Relaxed structures from a DFT study of interstitial Ti in Al7BN8 (Cm)

They can include metastable forms and reference structures, such as a clean host or a free molecule. Learned potentials proposed many of the starting structures, and made any amorphous part.

A periodic cell (Al42B6N48Ti, charge +4), relaxed in r2SCAN with forces of up to 0.21 eV/Å left:
97
Lattice="9.7657 0 0.0055 4.8829 -9.1373 0.0027 -0.0177 0 -10.5579" pbc="T T T"
Al 9.857 -9.076 -10.548
Al 9.732 -6.06 -10.547
Al 9.72 -0.002 -10.536
N 8.074 -3.042 -10.408
Al 7.252 -4.656 -9.789
Al 2.603 -4.529 -9.843
Al 2.582 -1.528 -9.841
N 5.423 -4.536 -9.669
N 5.399 -1.528 -9.66
Al 7.232 -1.482 -9.702
N 5.461 -7.649 -9.602
Al 7.341 -7.644 -9.637
Al 12.22 -7.567 -9.62
N 10.339 -7.545 -9.593
N 10.424 -4.521 -9.631
N 10.385 -1.531 -9.616
Ti 8.89 -3.161 -8.404
N 7.973 -4.647 -8.016
N 2.984 -4.519 -7.996
N 2.948 -1.556 -7.993
Al 4.891 -4.547 -7.889
Al 4.834 -1.488 -7.895
Al 9.788 -7.662 -7.836
Al 4.921 -7.54 -7.842
Al 10.868 -4.79 -7.848
N 7.724 -1.744 -7.757
Al 1.067 -1.324 -7.847
N 7.892 -7.694 -7.729
N 12.789 -7.566 -7.72
N 10.446 -3.059 -7.08
N 5.505 -6.018 -7.001
Al 7.351 -6.037 -6.975
Al 2.661 -3.043 -6.979
N 5.57 -2.998 -6.96
N 5.487 -0.039 -6.995
N 5.773 -8.94 -6.899
N 10.683 -6.294 -6.889
Al 7.333 -0.06 -6.943
B 7.271 -8.669 -6.726
B 12.165 -6.576 -6.706
B 7.034 -2.737 -6.741
N 7.859 -9.039 -5.373
N 12.752 -6.171 -5.366
N 7.774 -2.989 -5.415
Al 4.888 -6.083 -5.257
N 7.973 -6.042 -5.256
Al 9.714 -3.022 -5.316
Al 4.944 -9.095 -5.209
Al 9.761 -9.111 -5.246
Al 9.83 -6.1 -5.211
N 3.091 -3.031 -5.246
Al 4.945 -3.031 -5.169
N 7.967 -0.009 -5.232
Al 2.46 -4.549 -4.38
N 10.343 -4.523 -4.419
Al 2.457 -1.513 -4.38
N 10.345 -1.53 -4.412
Al 12.227 -7.682 -4.278
N 5.475 -7.571 -4.324
N 10.357 -7.623 -4.317
Al 7.346 -7.51 -4.301
N 5.466 -4.582 -4.346
Al 7.329 -4.572 -4.342
N 5.464 -1.475 -4.335
Al 7.33 -1.458 -4.286
Al 4.938 -7.62 -2.55
Al 4.954 -4.559 -2.569
Al 9.822 -4.578 -2.625
N 3.034 -4.448 -2.568
N 3.029 -1.619 -2.57
Al 4.946 -1.506 -2.561
Al 9.83 -1.481 -2.616
N 12.79 -7.759 -2.48
Al 9.819 -7.582 -2.547
N 7.908 -7.457 -2.511
N 7.918 -4.668 -2.513
N 7.923 -1.384 -2.475
N 10.603 -3.03 -1.856
B 2.486 -3.033 -1.849
Al 7.366 -9.108 -1.728
N 10.584 -9.112 -1.717
B 12.201 -9.108 -1.7
N 5.699 -6.09 -1.728
B 7.327 -6.119 -1.727
N 10.414 -6.055 -1.704
Al 12.251 -6.095 -1.72
N 5.576 -3.032 -1.723
Al 7.411 -3.034 -1.696
N 0.644 -0.005 -1.697
N 2.992 -3.027 -0.304
N 7.855 -6.124 -0.164
N 12.724 -9.124 -0.075
Al 4.879 -3.031 -0.054
Al 10.062 -3.023 -0.136
N 8.013 -9.094 -0.002
Al 4.986 -6.126 0.002
N 12.892 -6.115 0.008

A periodic cell (Al42B6N48Ti, charge +2), relaxed in r2SCAN with forces of up to 0.79 eV/Å left:
97
Lattice="9.7657 0 0.0055 4.8829 -9.1373 0.0027 -0.0177 0 -10.5579" pbc="T T T"
N 8.02 -3.071 -10.552
Al 4.994 -6.103 -10.534
Al 9.754 -6.117 -10.55
N 12.872 -6.103 -10.465
Al 9.878 -3.045 -10.536
N 3.131 -0.006 -10.539
Al 4.997 -0.023 -10.546
Al 2.45 -4.523 -9.805
N 5.476 -7.655 -9.666
Al 7.333 -7.658 -9.692
Al 12.236 -7.672 -9.675
Al 7.39 -4.57 -9.705
N 5.533 -4.549 -9.695
Al 7.36 -1.613 -9.655
Al 2.484 -1.477 -9.654
N 10.353 -7.615 -9.62
N 10.36 -4.604 -9.61
N 5.479 -1.562 -9.616
N 10.375 -1.513 -9.621
N 3.258 -4.199 -8.063
N 12.89 -7.929 -7.924
Al 4.998 -7.689 -7.887
Al 9.644 -7.698 -7.919
Al 9.73 -4.567 -7.855
Al 5.216 -4.491 -7.908
Al 9.842 -1.579 -7.862
Al 4.932 -1.499 -7.854
N 7.79 -7.762 -7.811
N 7.811 -4.494 -7.802
N 7.944 -1.83 -7.819
N 3.03 -1.311 -7.786
B 2.915 -5.326 -7.455
N 10.454 -9.089 -6.985
N 10.223 -6.159 -6.974
N 5.423 -6.095 -6.992
Al 7.324 -6.134 -6.958
B 7.341 -3.088 -6.984
N 10.426 -3.097 -6.988
N 5.726 -2.989 -6.975
Al 7.398 -0.318 -7.007
N 0.808 -0.052 -6.994
B 2.42 -0.006 -6.999
Al 2.472 -2.864 -6.94
Ti 11.909 -6.989 -6.519
N 7.868 -3.068 -5.391
N 2.978 -0.007 -5.395
N 12.848 -9.115 -5.265
Al 9.76 -3.068 -5.257
Al 4.865 -0.008 -5.26
Al 4.909 -6.108 -5.19
N 7.887 -6.112 -5.211
N 3.109 -3.076 -5.245
Al 4.991 -3.051 -5.235
Al 0.115 -0.019 -5.248
Al 9.714 -6.076 -5.15
N 12.801 -6.179 -4.997
N 10.408 -7.629 -4.366
N 10.364 -1.564 -4.356
N 5.492 -1.497 -4.359
N 5.477 -7.638 -4.321
Al 7.337 -7.629 -4.328
N 5.48 -4.578 -4.332
Al 7.339 -4.594 -4.326
N 10.35 -4.562 -4.328
Al 2.468 -4.538 -4.269
Al 2.483 -1.558 -4.35
Al 7.368 -1.529 -4.345
Al 12.281 -7.764 -4.084
Al 9.824 -7.616 -2.552
Al 4.947 -4.559 -2.555
Al 4.952 -1.543 -2.578
Al 9.84 -1.531 -2.57
Al 4.983 -7.652 -2.529
N 7.923 -7.514 -2.518
N 7.915 -4.718 -2.504
Al 9.828 -4.586 -2.543
N 3.032 -4.435 -2.459
N 3.039 -1.658 -2.535
N 7.925 -1.417 -2.526
N 12.835 -7.802 -2.359
N 5.706 -6.099 -1.731
B 7.34 -6.093 -1.715
N 10.438 -6.107 -1.704
Al 12.276 -6.105 -1.659
Al 7.384 -3.061 -1.708
N 10.59 -3.056 -1.725
B 2.464 -3.032 -1.723
N 5.549 -3.043 -1.717
N 0.674 -0.035 -1.702
Al 2.507 -0.027 -1.702
N 5.709 -0.013 -1.737
B 7.351 -0.046 -1.661
N 2.987 -3.001 -0.171
N 7.883 -6.118 -0.134
N 7.855 -0.075 -0.12
Al 4.888 -3.044 -0.011
Al 9.758 -0.03 0.005

A periodic cell (Al42B6N48Ti, atomic moments summing to 1.3 μB), relaxed in r2SCAN with forces of up to 0.81 eV/Å left:
97
Lattice="9.7657 0 0.0055 4.8829 -9.1373 0.0027 -0.0177 0 -10.5579" pbc="T T T"
Al 5.006 -6.122 -10.538
Al 9.761 -6.135 -10.532
N 12.886 -6.112 -10.514
Al 4.849 -3.084 -10.539
N 8.011 -3.07 -10.531
Al 9.87 -3.053 -10.534
N 3.123 -0.028 -10.526
Al 4.992 -0.045 -10.517
Al 9.732 -0.039 -10.54
Al 2.453 -4.534 -9.822
N 5.49 -7.668 -9.665
Al 7.347 -7.672 -9.667
Al 12.25 -7.662 -9.666
N 5.566 -4.59 -9.694
Al 7.414 -4.582 -9.672
N 10.357 -7.633 -9.599
N 10.356 -4.607 -9.625
N 5.459 -1.592 -9.601
Al 7.345 -1.611 -9.622
Al 2.483 -1.51 -9.63
N 10.365 -1.525 -9.611
N 3.388 -3.826 -8.277
N 12.91 -7.944 -7.954
Al 4.994 -7.684 -7.881
Al 9.668 -7.731 -7.864
Al 5.177 -4.518 -7.902
N 7.797 -7.76 -7.805
Al 9.796 -4.603 -7.832
N 7.855 -4.48 -7.792
N 7.914 -1.791 -7.781
Al 4.899 -1.563 -7.832
Al 9.809 -1.565 -7.845
N 2.996 -1.257 -7.762
B 2.897 -4.961 -7.662
B 7.293 -9.128 -6.997
N 10.149 -6.199 -6.95
N 5.48 -6.114 -6.977
B 7.348 -3.083 -6.977
N 10.415 -3.079 -6.983
N 5.748 -3.033 -6.958
Al 7.36 -0.221 -6.979
N 0.799 -0.045 -6.982
N 5.52 -0.037 -6.978
Al 7.378 -6.125 -6.946
Al 2.464 -2.839 -6.945
Ti 12.1 -6.543 -6.774
N 7.876 -3.087 -5.366
N 2.97 -0.006 -5.374
Al 9.759 -3.089 -5.254
Al 4.861 -0.026 -5.252
Al 4.911 -6.12 -5.19
N 7.896 -6.122 -5.178
Al 9.738 -6.135 -5.152
N 3.119 -3.061 -5.246
Al 5.001 -3.067 -5.233
Al 0.097 -0.032 -5.243
N 7.972 -0.032 -5.237
N 12.824 -6.181 -4.955
Al 2.483 -1.556 -4.351
N 5.484 -7.656 -4.314
N 10.356 -7.675 -4.307
Al 7.34 -7.636 -4.313
N 5.489 -4.589 -4.321
Al 7.348 -4.606 -4.316
N 10.357 -4.588 -4.332
Al 2.481 -4.549 -4.301
N 10.368 -1.581 -4.349
N 5.489 -1.521 -4.339
Al 7.366 -1.547 -4.34
Al 12.24 -7.755 -4.18
Al 4.938 -4.572 -2.555
Al 4.947 -1.56 -2.563
Al 9.825 -1.547 -2.571
Al 4.95 -7.672 -2.541
Al 9.817 -7.643 -2.527
N 7.91 -7.519 -2.485
N 7.916 -4.73 -2.488
Al 9.83 -4.605 -2.547
N 3.023 -4.435 -2.481
N 3.032 -1.651 -2.543
N 7.915 -1.446 -2.514
N 12.801 -7.831 -2.406
N 5.697 -6.12 -1.737
B 7.34 -6.125 -1.708
N 10.433 -6.122 -1.694
Al 12.273 -6.124 -1.696
N 5.537 -3.065 -1.697
Al 7.375 -3.079 -1.687
N 10.573 -3.066 -1.732
B 2.46 -3.041 -1.737
B 7.341 -0.054 -1.665
N 0.656 -0.049 -1.697
Al 2.494 -0.037 -1.687
N 5.695 -0.039 -1.708
N 2.965 -3.007 -0.231
N 7.894 -6.135 -0.121
N 7.848 -0.079 -0.124

A periodic cell (Al42B6N48Ti, charge -2), relaxed in r2SCAN with forces of up to 0.71 eV/Å left:
97
Lattice="9.7657 0 0.0055 4.8829 -9.1373 0.0027 -0.0177 0 -10.5579" pbc="T T T"
Al 4.917 -3.046 -10.548
N 8.02 -3.046 -10.51
Al 2.533 -4.624 -9.722
N 5.48 -4.586 -9.667
N 10.466 -4.586 -9.735
Al 2.531 -1.469 -9.725
N 5.478 -1.504 -9.668
N 10.465 -1.505 -9.736
N 5.496 -7.662 -9.631
Al 7.382 -7.635 -9.635
N 10.379 -7.566 -9.628
Al 12.266 -7.595 -9.632
Al 7.379 -4.559 -9.61
Al 7.377 -1.536 -9.608
N 8.269 -4.848 -8.026
N 8.272 -1.248 -8.027
Al 4.93 -7.629 -7.853
Al 9.816 -7.599 -7.851
N 2.896 -4.825 -7.866
Al 4.828 -4.681 -7.926
Al 10.098 -4.652 -7.918
Al 4.821 -1.406 -7.929
Al 10.101 -1.439 -7.918
N 2.89 -1.266 -7.867
N 7.916 -7.755 -7.791
N 12.798 -7.476 -7.788
N 4.622 -3.041 -7.147
B 6.093 -3.043 -7.102
N 5.755 -9.065 -6.972
B 7.334 -9.076 -7.036
N 10.418 -9.122 -7.02
N 10.639 -6.162 -6.97
B 12.218 -6.152 -7.033
N 5.537 -6.107 -7.021
Al 7.395 -6.086 -7.013
Al 2.691 -3.046 -6.983
Ti 7.9 -3.047 -6.999
N 10.444 -3.046 -6.986
Al 7.394 -0.011 -7.013
N 7.924 -9.122 -5.386
N 12.807 -6.108 -5.384
Al 5.026 -9.128 -5.257
Al 4.919 -6.086 -5.288
N 8.029 -6.072 -5.261
Al 9.91 -6.1 -5.254
Al 4.985 -3.046 -5.263
Al 4.919 -0.008 -5.288
N 8.028 -0.019 -5.262
N 3.047 -3.046 -5.141
Al 10.006 -3.045 -5.145
N 8.184 -3.046 -4.933
N 5.53 -7.579 -4.364
Al 7.41 -7.58 -4.385
N 10.413 -7.65 -4.363
Al 12.292 -7.65 -4.382
Al 2.553 -4.588 -4.328
N 5.504 -4.588 -4.341
Al 7.403 -4.585 -4.326
N 10.474 -4.626 -4.31
Al 2.552 -1.506 -4.328
N 5.503 -1.504 -4.34
Al 7.402 -1.507 -4.328
N 10.474 -1.464 -4.31
Al 4.98 -7.619 -2.597
Al 9.864 -7.609 -2.596
Al 4.988 -4.559 -2.562
Al 9.856 -4.598 -2.575
Al 4.987 -1.532 -2.562
Al 9.857 -1.492 -2.574
N 12.836 -7.731 -2.545
N 7.955 -7.501 -2.548
N 7.94 -4.735 -2.475
N 3.082 -4.452 -2.483
N 3.079 -1.641 -2.483
N 7.94 -1.358 -2.476
N 5.734 -6.102 -1.75
N 10.611 -3.045 -1.759
N 5.566 -9.116 -1.716
Al 7.406 -9.118 -1.711
N 10.616 -9.125 -1.748
B 7.376 -6.087 -1.708
N 10.449 -6.111 -1.714
Al 12.289 -6.113 -1.708
B 2.498 -3.047 -1.721
N 5.588 -3.046 -1.711
Al 7.427 -3.046 -1.692
B 7.375 -0.007 -1.709
N 12.751 -9.125 -0.151
N 7.87 -6.105 -0.155
N 3.05 -3.047 -0.137
N 8.063 -9.095 -0.003
Al 9.93 -9.098 -0.006
Al 5.046 -6.13 -0.008
Al 9.766 -6.078 -0.002
N 12.946 -6.135 -0.001
Al 9.921 -3.046 0.005
Al 9.764 -0.013 -0.001

A periodic cell (Al42B6N48Ti, charge -1, atomic moments summing to 0.6 μB), relaxed in r2SCAN with forces of up to 0.61 eV/Å left:
97
Lattice="9.7657 0 0.0055 4.8829 -9.1373 0.0027 -0.0177 0 -10.5579" pbc="T T T"
Al 5.005 -6.134 -10.532
Al 9.751 -6.143 -10.542
Al 4.803 -3.119 -10.493
N 8.001 -3.076 -10.523
Al 9.867 -3.06 -10.542
N 3.115 -0.061 -10.504
Al 4.985 -0.062 -10.505
Al 9.734 -0.056 -10.529
Al 2.445 -4.581 -9.772
N 5.495 -7.683 -9.66
Al 7.354 -7.691 -9.651
Al 12.252 -7.653 -9.674
N 5.569 -4.621 -9.663
N 10.324 -4.615 -9.657
N 10.356 -7.639 -9.605
Al 7.416 -4.591 -9.647
Al 2.5 -1.581 -9.595
N 5.451 -1.605 -9.598
Al 7.334 -1.617 -9.613
N 10.369 -1.542 -9.606
N 3.449 -3.575 -8.398
N 12.904 -7.911 -7.949
Al 4.995 -7.684 -7.88
Al 9.701 -7.737 -7.852
Al 5.1 -4.54 -7.871
N 7.82 -7.741 -7.795
B 2.943 -4.777 -7.764
Al 9.847 -4.601 -7.844
N 7.894 -4.478 -7.776
N 7.911 -1.778 -7.774
Al 4.852 -1.621 -7.833
Al 9.811 -1.561 -7.839
N 2.964 -1.211 -7.719
B 7.288 -9.103 -6.984
N 10.221 -6.199 -6.954
N 5.497 -6.136 -6.963
B 7.352 -3.094 -6.977
N 10.415 -3.066 -6.973
Al 7.346 -0.194 -6.978
N 5.503 -0.076 -6.982
N 0.788 -0.03 -6.975
Ti 12.193 -6.358 -6.894
Al 7.384 -6.113 -6.941
N 5.76 -3.063 -6.945
Al 2.476 -2.844 -6.931
N 7.85 -9.13 -5.348
N 7.88 -3.088 -5.349
Al 9.758 -3.085 -5.253
Al 4.857 -0.038 -5.253
Al 4.907 -6.121 -5.188
N 7.921 -6.122 -5.176
Al 9.771 -6.143 -5.167
Al 5.005 -3.071 -5.226
N 3.127 -3.029 -5.223
Al 0.092 -0.027 -5.239
N 7.972 -0.044 -5.236
N 12.82 -6.179 -4.982
N 5.485 -7.653 -4.305
N 10.351 -7.687 -4.306
Al 7.345 -7.628 -4.305
N 5.494 -4.596 -4.313
Al 7.356 -4.611 -4.315
N 10.362 -4.589 -4.341
Al 2.489 -4.545 -4.329
N 10.363 -1.575 -4.344
Al 2.477 -1.54 -4.34
N 5.49 -1.527 -4.324
Al 7.364 -1.548 -4.336
Al 12.234 -7.75 -4.218
Al 9.827 -4.614 -2.557
Al 9.815 -1.55 -2.569
Al 4.941 -7.678 -2.538
Al 9.816 -7.657 -2.529
N 7.908 -7.529 -2.474
N 7.913 -4.737 -2.484
Al 4.93 -4.58 -2.547
N 3.015 -4.445 -2.511
N 3.027 -1.648 -2.539
Al 4.938 -1.575 -2.548
N 7.906 -1.457 -2.507
N 12.79 -7.84 -2.431
B 2.446 -3.06 -1.752
N 10.553 -3.072 -1.751
N 5.697 -6.13 -1.732
B 7.337 -6.136 -1.699
N 10.427 -6.132 -1.704
Al 12.268 -6.127 -1.72
N 5.52 -3.081 -1.669
Al 7.359 -3.089 -1.672
N 0.65 -0.054 -1.692
Al 2.49 -0.05 -1.668
B 7.336 -0.06 -1.669
N 5.689 -0.048 -1.7
N 2.928 -3.051 -0.276
N 7.885 -6.15 -0.117
N 7.848 -0.083 -0.123
N 12.91 -6.13 -0.001

A periodic cell (Al42B6N48Ti, charge +1, atomic moments summing to 0.7 μB), relaxed in r2SCAN with forces of up to 0.85 eV/Å left:
97
Lattice="9.7657 0 0.0055 4.8829 -9.1373 0.0027 -0.0177 0 -10.5579" pbc="T T T"
Al 5 -6.111 -10.539
Al 9.759 -6.121 -10.541
N 12.881 -6.108 -10.49
N 8.017 -3.07 -10.539
Al 9.876 -3.046 -10.534
N 3.132 -0.011 -10.533
Al 5.001 -0.031 -10.531
Al 9.733 -0.032 -10.547
Al 2.454 -4.525 -9.83
N 5.489 -7.658 -9.669
Al 7.342 -7.661 -9.682
Al 12.248 -7.666 -9.66
N 5.541 -4.562 -9.699
Al 7.395 -4.575 -9.696
N 10.356 -7.618 -9.607
N 10.36 -4.603 -9.612
N 5.472 -1.575 -9.608
Al 7.356 -1.609 -9.637
Al 2.481 -1.484 -9.645
N 10.368 -1.515 -9.613
N 3.298 -4.043 -8.162
N 12.928 -7.981 -7.954
Al 5 -7.697 -7.888
Al 9.654 -7.707 -7.894
Al 5.202 -4.497 -7.909
N 7.792 -7.756 -7.805
Al 9.733 -4.574 -7.848
N 7.815 -4.493 -7.801
N 7.928 -1.819 -7.795
Al 9.826 -1.571 -7.849
Al 4.923 -1.516 -7.844
N 3.02 -1.285 -7.78
B 2.845 -5.157 -7.57
N 10.429 -9.123 -6.981
N 10.194 -6.159 -6.966
N 5.42 -6.1 -6.985
Al 7.328 -6.131 -6.951
B 7.338 -3.081 -6.979
N 10.422 -3.094 -6.986
N 5.73 -3.005 -6.968
Al 7.384 -0.271 -6.992
N 0.814 -0.052 -6.986
B 2.419 -0.003 -6.999
Al 2.471 -2.844 -6.943
Ti 11.997 -6.794 -6.646
N 7.871 -3.078 -5.384
N 2.98 -0.012 -5.385
Al 9.76 -3.079 -5.255
Al 4.868 -0.015 -5.254
N 7.971 -0.008 -5.251
Al 4.901 -6.117 -5.175
N 7.891 -6.118 -5.202
N 3.113 -3.074 -5.248
Al 4.995 -3.06 -5.233
Al 0.108 -0.027 -5.244
Al 9.727 -6.1 -5.145
N 12.826 -6.19 -4.928
N 10.369 -1.575 -4.352
N 5.494 -1.51 -4.351
N 5.493 -7.652 -4.318
N 10.373 -7.65 -4.331
Al 7.346 -7.635 -4.321
Al 2.48 -4.554 -4.284
N 5.492 -4.581 -4.328
Al 7.349 -4.6 -4.322
N 10.356 -4.572 -4.328
Al 2.486 -1.56 -4.35
Al 7.371 -1.537 -4.342
Al 12.258 -7.76 -4.132
Al 4.942 -4.565 -2.557
Al 4.951 -1.547 -2.573
Al 9.833 -1.539 -2.569
Al 4.965 -7.664 -2.54
Al 9.82 -7.628 -2.538
N 7.916 -7.51 -2.498
N 7.918 -4.725 -2.498
Al 9.832 -4.594 -2.544
N 3.028 -4.43 -2.464
N 3.037 -1.652 -2.538
N 7.922 -1.434 -2.519
N 12.817 -7.824 -2.381
N 5.7 -6.11 -1.736
B 7.341 -6.114 -1.716
N 10.438 -6.113 -1.697
Al 12.278 -6.119 -1.681
N 5.547 -3.052 -1.714
Al 7.383 -3.07 -1.698
N 10.584 -3.059 -1.726
B 2.466 -3.032 -1.726
N 0.667 -0.042 -1.7
Al 2.502 -0.028 -1.694
N 5.702 -0.025 -1.722
B 7.348 -0.05 -1.663
N 2.981 -2.994 -0.197
N 7.889 -6.124 -0.127
N 7.85 -0.077 -0.123
Al 4.883 -3.055 -0.006

A periodic cell (Al42B6N48Ti, charge +3, atomic moments summing to 0.8 μB), relaxed in r2SCAN with forces of up to 0.14 eV/Å left:
97
Lattice="9.7657 0 0.0055 4.8829 -9.1373 0.0027 -0.0177 0 -10.5579" pbc="T T T"
Al 9.859 -9.088 -10.545
Al 9.73 -6.051 -10.538
N 8.05 -3.048 -10.453
Al 9.718 -0.015 -10.525
Al 7.243 -4.657 -9.807
Al 2.615 -4.532 -9.842
Al 2.577 -1.532 -9.839
N 5.406 -4.54 -9.688
N 5.4 -1.533 -9.666
Al 7.248 -1.515 -9.656
N 5.456 -7.651 -9.602
Al 7.338 -7.645 -9.636
Al 12.212 -7.575 -9.614
N 10.329 -7.549 -9.597
N 10.454 -4.533 -9.631
N 10.394 -1.54 -9.615
Ti 8.925 -3.231 -8.403
N 7.918 -4.721 -8.08
N 3.006 -4.505 -7.996
N 2.956 -1.546 -7.99
Al 4.919 -4.538 -7.893
Al 4.849 -1.481 -7.897
Al 9.784 -7.649 -7.836
Al 4.918 -7.544 -7.84
Al 10.885 -4.762 -7.833
Al 1.057 -1.339 -7.835
N 7.888 -7.708 -7.726
N 12.785 -7.561 -7.711
N 7.701 -1.706 -7.749
N 5.49 -6.026 -6.995
Al 7.34 -6.04 -6.993
Al 2.681 -3.032 -6.964
N 5.579 -2.988 -6.958
N 10.51 -3.042 -7.033
N 5.477 -0.02 -6.989
N 5.77 -8.944 -6.896
N 10.687 -6.281 -6.89
Al 7.328 -0.064 -6.943
B 7.061 -2.686 -6.761
B 7.27 -8.681 -6.735
B 12.163 -6.572 -6.707
N 7.852 -9.037 -5.373
N 12.745 -6.17 -5.362
N 7.781 -2.977 -5.412
Al 4.882 -6.082 -5.258
N 7.972 -6.04 -5.268
Al 9.724 -3.009 -5.326
Al 4.943 -9.098 -5.205
Al 9.754 -9.105 -5.249
N 12.85 -9.134 -5.223
Al 9.83 -6.086 -5.213
N 3.111 -3.027 -5.227
Al 4.961 -3.024 -5.176
N 5.468 -4.582 -4.351
Al 7.334 -4.564 -4.355
Al 2.456 -4.544 -4.379
N 10.341 -4.512 -4.411
Al 2.456 -1.511 -4.377
N 10.345 -1.526 -4.395
Al 12.224 -7.679 -4.272
N 5.473 -7.568 -4.324
N 10.353 -7.616 -4.319
Al 7.344 -7.505 -4.309
N 5.469 -1.464 -4.337
Al 7.338 -1.452 -4.288
Al 4.935 -7.624 -2.551
Al 4.955 -4.56 -2.574
Al 9.818 -4.577 -2.62
N 3.034 -4.452 -2.568
N 3.029 -1.615 -2.569
Al 4.945 -1.505 -2.565
Al 9.828 -1.481 -2.605
N 12.788 -7.757 -2.474
Al 9.817 -7.579 -2.548
N 7.905 -7.464 -2.519
N 7.914 -4.668 -2.527
N 7.92 -1.381 -2.477
B 2.483 -3.033 -1.837
N 10.603 -3.031 -1.844
Al 7.361 -9.11 -1.727
N 10.581 -9.111 -1.718
B 12.202 -9.116 -1.691
N 5.695 -6.094 -1.735
B 7.328 -6.124 -1.732
N 10.408 -6.057 -1.7
Al 12.244 -6.093 -1.717
N 5.571 -3.031 -1.742
Al 7.406 -3.032 -1.69
N 0.64 -0.002 -1.689
N 3.005 -3.028 -0.305
N 7.849 -6.134 -0.185
N 12.719 -9.135 -0.064
Al 4.887 -3.028 -0.065
Al 10.021 -3.039 -0.125
N 8.012 -9.096 -0.004
Al 4.982 -6.13 -0.002
N 12.89 -6.128 0.008

A periodic cell (Al42B6N48Ti, charge +4), relaxed in r2SCAN with forces of up to 0.28 eV/Å left:
97
Lattice="9.7657 0 0.0055 4.8829 -9.1373 0.0027 -0.0177 0 -10.5579" pbc="T T T"
Al 4.883 -9.092 -10.553
Al 4.881 -2.975 -10.55
Al 9.888 -2.993 -10.551
N 8.047 -9.103 -10.524
Al 9.911 -9.105 -10.53
Al 5.058 -6.075 -10.488
N 12.949 -6.024 -10.474
N 8.021 -2.983 -10.528
Al 2.425 -4.479 -9.865
Al 7.596 -4.595 -9.846
N 10.296 -4.589 -9.668
Al 2.514 -1.454 -9.696
Al 7.376 -1.455 -9.715
N 10.42 -1.47 -9.664
Al 7.367 -7.659 -9.623
N 5.48 -7.616 -9.571
N 10.393 -7.577 -9.578
Al 12.26 -7.533 -9.609
N 5.506 -1.517 -9.612
N 5.537 -4.453 -9.414
B 6.234 -4.011 -8.151
N 7.614 -4.545 -7.966
N 2.689 -4.3 -8.013
Al 10.593 -4.662 -7.862
Al 4.869 -1.49 -7.889
N 8.057 -1.387 -7.92
Al 9.972 -1.369 -7.922
N 7.896 -7.725 -7.772
Al 9.791 -7.674 -7.835
Al 4.939 -7.626 -7.808
Al 4.368 -4.797 -7.758
N 2.963 -1.284 -7.797
N 12.779 -7.456 -7.696
N 5.51 -3.194 -7.165
B 7.353 -9.075 -6.963
Al 7.284 -6.164 -6.958
N 5.416 -6.072 -6.967
N 5.533 -0.055 -6.977
N 5.729 -9.087 -6.948
Al 12.244 -9.114 -6.923
N 10.625 -6.232 -6.893
Ti 8.071 -2.99 -6.928
N 10.157 -3.036 -6.938
Al 2.434 -2.824 -6.942
B 12.099 -6.532 -6.687
N 7.891 -9.116 -5.39
N 12.747 -6.157 -5.36
N 7.986 -6.058 -5.269
N 3.107 -3.052 -5.272
Al 5.006 -3.078 -5.253
Al 5.026 -9.127 -5.198
Al 4.891 -6.125 -5.2
Al 9.85 -6.117 -5.173
Al 4.893 -0.014 -5.244
N 8.025 -0.018 -5.217
N 7.984 -3.037 -5.053
Al 9.894 -3.047 -5.024
N 5.512 -1.54 -4.361
N 10.389 -7.662 -4.32
Al 12.262 -7.693 -4.259
N 5.524 -7.588 -4.313
Al 7.399 -7.586 -4.34
Al 2.521 -4.561 -4.33
N 5.495 -4.598 -4.339
N 10.429 -4.603 -4.296
Al 2.553 -1.516 -4.329
N 10.451 -1.502 -4.293
Al 7.373 -4.648 -4.237
Al 7.382 -1.441 -4.231
Al 4.981 -1.53 -2.553
N 12.846 -7.728 -2.473
Al 4.994 -7.604 -2.533
Al 9.861 -7.608 -2.544
N 7.946 -7.468 -2.519
Al 9.881 -4.593 -2.512
Al 4.967 -4.543 -2.543
N 3.068 -4.433 -2.512
N 3.077 -1.628 -2.521
Al 9.878 -1.468 -2.522
N 7.955 -4.712 -2.447
N 7.957 -1.343 -2.447
B 2.497 -2.99 -1.751
N 5.59 -9.102 -1.679
Al 7.424 -9.114 -1.691
N 10.623 -9.132 -1.716
B 12.256 -9.1 -1.678
N 5.734 -6.058 -1.684
B 7.375 -6.114 -1.718
N 10.48 -6.107 -1.676
Al 12.318 -6.089 -1.682
N 5.582 -3.046 -1.68
Al 7.417 -3.015 -1.704
N 10.618 -3.027 -1.73
N 7.89 -6.161 -0.153
N 3.021 -2.977 -0.197
N 12.773 -9.059 -0.103
Al 9.789 -6.143 0.004
